Calculated properties

ordered BeCd0.5Hg0.5Te2 (I-4) / PBEsol / elastic tensor component C13: 38.99 GPa / elastic tensor component C33: 66.82 GPa / elastic tensor component C44: 31.08 GPa / Poisson's ratio νH in the Hill approximation: 0.292 / longitudinal wave velocity of the polycrystalline aggregate: 3.591 km/s / speed of sound (shear waves, polycrystal): 1.946 km/s
Sr3S2Te (P-3m1) / PBEsol / elastic tensor component C13: 31.83 GPa / elastic tensor component C33: 75.08 GPa / elastic tensor component C44: 38.18 GPa / Poisson's ratio νH in the Hill approximation: 0.237 / longitudinal wave velocity of the polycrystalline aggregate: 4.477 km/s / speed of sound (shear waves, polycrystal): 2.628 km/s
Ba2AgP (R3m) / PBEsol / elastic tensor component C13: 15.81 GPa / elastic tensor component C33: 36.20 GPa / elastic tensor component C44: 14.53 GPa / Poisson's ratio νH in the Hill approximation: 0.290 / longitudinal wave velocity of the polycrystalline aggregate: 2.914 km/s / speed of sound (shear waves, polycrystal): 1.586 km/s
HfV2S2Se4 (P3m1) / rVV10 / elastic tensor component C13: 19.34 GPa / elastic tensor component C33: 43.27 GPa / elastic tensor component C44: 13.74 GPa / largest local magnetic moment (spin contribution): 1.179 Bohr magnetons / Poisson's ratio νH in the Hill approximation: 0.270
ordered BeCd0.5Hg0.5S2 (I-4) / PBEsol / elastic tensor component C13: 61.40 GPa / elastic tensor component C33: 94.88 GPa / elastic tensor component C44: 44.47 GPa / Poisson's ratio νH in the Hill approximation: 0.306 / longitudinal wave velocity of the polycrystalline aggregate: 4.909 km/s / speed of sound (shear waves, polycrystal): 2.596 km/s
La2NiTe (R-3m) / PBEsol / elastic tensor component C13: 44.52 GPa / elastic tensor component C33: 108.1 GPa / elastic tensor component C44: 13.27 GPa / Poisson's ratio νH in the Hill approximation: 0.363 / longitudinal wave velocity of the polycrystalline aggregate: 3.492 km/s / speed of sound (shear waves, polycrystal): 1.619 km/s
intermetallic NbAuIn2 (P4/mmm) / HSE06 / elastic tensor component C13: 92.68 GPa / elastic tensor component C33: 197.5 GPa / elastic tensor component C44: 54.39 GPa / Poisson's ratio νH in the Hill approximation: 0.308 / longitudinal wave velocity of the polycrystalline aggregate: 4.262 km/s / speed of sound (shear waves, polycrystal): 2.245 km/s
ordered LaIn0.5Ga0.5 (P4/mmm) / PBEsol / elastic tensor component C13: 49.08 GPa / elastic tensor component C33: 69.34 GPa / elastic tensor component C44: 40.63 GPa / direction-averaged ωp: 3.284 eV / in-plane Drude plasma frequency: 3.310 eV / free-carrier plasma energy in the c direction: 3.230 eV
CuAl3P2Se2 (P-4m2) / r²SCAN / elastic tensor component C13: 61.69 GPa / elastic tensor component C33: 113.9 GPa / elastic tensor component C44: 46.36 GPa / Poisson's ratio νH in the Hill approximation: 0.292 / longitudinal wave velocity of the polycrystalline aggregate: 6.042 km/s / speed of sound (shear waves, polycrystal): 3.275 km/s
ordered LiBa0.5Ca0.5As (P-3m1) / PBEsol / elastic tensor component C13: 24.27 GPa / elastic tensor component C33: 68.90 GPa / elastic tensor component C44: 34.90 GPa / Poisson's ratio νH in the Hill approximation: 0.195 / longitudinal wave velocity of the polycrystalline aggregate: 4.628 km/s / speed of sound (shear waves, polycrystal): 2.848 km/s
cobalt aluminum silicide (Co2AlSi) (P4/mmm) / HSE06 / elastic tensor component C13: 143.0 GPa / elastic tensor component C33: 334.8 GPa / elastic tensor component C44: 131.7 GPa / largest local magnetic moment (spin contribution): 0.928 Bohr magnetons / Poisson's ratio νH in the Hill approximation: 0.261 / longitudinal wave velocity of the polycrystalline aggregate: 7.429 km/s
scandium lutetium oxide (ScLuO3) (P-6m2) / PBEsol / elastic tensor component C13: 46.72 GPa / elastic tensor component C33: 459.8 GPa / elastic tensor component C44: 43.05 GPa / Poisson's ratio νH in the Hill approximation: 0.307 / longitudinal wave velocity of the polycrystalline aggregate: 6.183 km/s / speed of sound (shear waves, polycrystal): 3.262 km/s
Ba2BN2H (R-3m) / PBEsol / elastic tensor component C13: 23.45 GPa / elastic tensor component C33: 31.50 GPa / elastic tensor component C44: 6.34 GPa / Poisson's ratio νH in the Hill approximation: 0.365 / longitudinal wave velocity of the polycrystalline aggregate: 3.377 km/s / speed of sound (shear waves, polycrystal): 1.559 km/s
lithium molybdenum bromide (Li2MoBr6) (R-3) / rVV10 / elastic tensor component C13: 10.02 GPa / elastic tensor component C33: 32.64 GPa / elastic tensor component C44: 7.30 GPa / largest local magnetic moment (spin contribution): 1.673 Bohr magnetons / Poisson's ratio νH in the Hill approximation: 0.280
InGa2P2As (I-4m2) / PBEsol / elastic tensor component C13: 54.59 GPa / elastic tensor component C33: 113.0 GPa / elastic tensor component C44: 53.21 GPa / Poisson's ratio νH in the Hill approximation: 0.262 / estimated Vickers hardness (empirical correlation): 6.258 GPa / longitudinal wave velocity of the polycrystalline aggregate: 5.184 km/s
WRu3 (I4/mmm) / PBEsol / elastic tensor component C13: 248.3 GPa / elastic tensor component C33: 519.0 GPa / elastic tensor component C44: 235.2 GPa / direction-averaged ωp: 6.888 eV / in-plane Drude plasma frequency: 6.796 eV / free-carrier plasma energy in the c direction: 7.067 eV
SrLa2HfO6 (R3) / HISS / elastic tensor component C13: 69.65 GPa / elastic tensor component C33: 128.9 GPa / elastic tensor component C44: 53.18 GPa / Poisson's ratio νH in the Hill approximation: 0.300 / longitudinal wave velocity of the polycrystalline aggregate: 5.306 km/s / speed of sound (shear waves, polycrystal): 2.838 km/s
ordered Mg0.4Cd0.2Zn0.4S (I-4m2) / PBEsol / elastic tensor component C13: 56.96 GPa / elastic tensor component C33: 86.49 GPa / elastic tensor component C44: 31.71 GPa / Poisson's ratio νH in the Hill approximation: 0.344 / longitudinal wave velocity of the polycrystalline aggregate: 5.263 km/s / speed of sound (shear waves, polycrystal): 2.563 km/s
Sc5In3N8 (R-3m) / PBEsol / elastic tensor component C13: 101.7 GPa / elastic tensor component C33: 378.1 GPa / elastic tensor component C44: 97.58 GPa / Poisson's ratio νH in the Hill approximation: 0.249 / longitudinal wave velocity of the polycrystalline aggregate: 7.729 km/s / speed of sound (shear waves, polycrystal): 4.468 km/s
sodium silver carbide (NaAgC2) (P4/mmm) / PBEsol / elastic tensor component C13: 3.99 GPa / elastic tensor component C33: 402.2 GPa / elastic tensor component C44: 3.26 GPa / Poisson's ratio νH in the Hill approximation: 0.289
ordered BeMgSe1.5Te0.5 (R3m) / PBEsol / elastic tensor component C13: 32.55 GPa / elastic tensor component C33: 123.0 GPa / elastic tensor component C44: 3.03 GPa / Poisson's ratio νH in the Hill approximation: 0.391
sodium silver chloride (NaAg4Cl5) (I4/mmm) / HISS+SOC / elastic tensor component C13: 32.11 GPa / elastic tensor component C33: 61.12 GPa / elastic tensor component C44: 9.25 GPa / Poisson's ratio νH in the Hill approximation: 0.378 / longitudinal wave velocity of the polycrystalline aggregate: 3.414 km/s / speed of sound (shear waves, polycrystal): 1.514 km/s
Ga4BP5 (I-4) / PBEsol / elastic tensor component C13: 66.30 GPa / elastic tensor component C33: 161.1 GPa / elastic tensor component C44: 80.44 GPa / Poisson's ratio νH in the Hill approximation: 0.228 / estimated Vickers hardness (empirical correlation): 9.724 GPa / longitudinal wave velocity of the polycrystalline aggregate: 6.683 km/s
Ge2Bi2S5 (P-3m1) / LDA / elastic tensor component C13: 30.20 GPa / elastic tensor component C33: 64.13 GPa / elastic tensor component C44: 40.29 GPa / Poisson's ratio νH in the Hill approximation: 0.215
BeHgZn2S4 (R3m) / PBEsol / elastic tensor component C13: 50.32 GPa / elastic tensor component C33: 157.5 GPa / elastic tensor component C44: 27.15 GPa / Poisson's ratio νH in the Hill approximation: 0.322 / longitudinal wave velocity of the polycrystalline aggregate: 4.776 km/s / speed of sound (shear waves, polycrystal): 2.446 km/s
PbSi5C6 (P31m) / PBEsol / elastic tensor component C13: 58.76 GPa / elastic tensor component C33: 490.2 GPa / elastic tensor component C44: 126.3 GPa / Poisson's ratio νH in the Hill approximation: 0.190 / longitudinal wave velocity of the polycrystalline aggregate: 8.900 km/s / speed of sound (shear waves, polycrystal): 5.504 km/s
intermetallic Ni2CuAl (I-4m2) / PBEsol / elastic tensor component C13: 161.7 GPa / elastic tensor component C33: 233.4 GPa / elastic tensor component C44: 110.5 GPa / direction-averaged ωp: 5.456 eV / in-plane Drude plasma frequency: 4.726 eV / free-carrier plasma energy in the c direction: 6.680 eV
gold indium oxide (AuInO2) (R-3m) / PBEsol / elastic tensor component C13: 114.3 GPa / elastic tensor component C33: 339.4 GPa / elastic tensor component C44: 16.70 GPa / Poisson's ratio νH in the Hill approximation: 0.383 / longitudinal wave velocity of the polycrystalline aggregate: 4.311 km/s / speed of sound (shear waves, polycrystal): 1.877 km/s
Zn2GaPN4 (I-4) / LDA / elastic tensor component C13: 165.0 GPa / elastic tensor component C33: 292.8 GPa / elastic tensor component C44: 152.0 GPa / Poisson's ratio νH in the Hill approximation: 0.276 / longitudinal wave velocity of the polycrystalline aggregate: 7.822 km/s / speed of sound (shear waves, polycrystal): 4.354 km/s
KGeSb (R3m) / SG4 / elastic tensor component C13: 13.33 GPa / elastic tensor component C33: 47.48 GPa / elastic tensor component C44: 15.77 GPa / Poisson's ratio νH in the Hill approximation: 0.234 / longitudinal wave velocity of the polycrystalline aggregate: 3.586 km/s / speed of sound (shear waves, polycrystal): 2.112 km/s
intermetallic MoCo5 (P-62m) / PBEsol / elastic tensor component C13: 159.9 GPa / elastic tensor component C33: 510.2 GPa / elastic tensor component C44: 121.2 GPa / largest local magnetic moment (spin contribution): 0.888 Bohr magnetons / Poisson's ratio νH in the Hill approximation: 0.290 / longitudinal wave velocity of the polycrystalline aggregate: 6.681 km/s
potassium tin gallium fluoride (KSnGaF6) (P312) / PBEsol / elastic tensor component C13: 43.07 GPa / elastic tensor component C33: 57.02 GPa / elastic tensor component C44: 23.04 GPa / Poisson's ratio νH in the Hill approximation: 0.426